{"compound": "gas-phase dissociative electron attachment e⁻ + SiH3(OEt) → SiH3⁻ + OEt", "method": "B2GP-PLYP-D3(BJ)//ωB97X-D3(BJ)", "remark": "not checked against measurements; a structure keeps a stray imaginary mode", "thermochemical threshold energy at 0 K [eV]": 3.45}
{"compound": "Br in place of one Si atom 4.4 Å below the Si-terminated C54-TiSi2(111) surface", "system": "axes a < b < c", "method": "rev-vdW-DF2", "remark": "this method missed its lab check on pure metals; the clean surface is partly reconstructed", "substitution energy (Br taken from gaseous HBr minus ½ H2, Si returned to solid Si) [eV]": 2.03}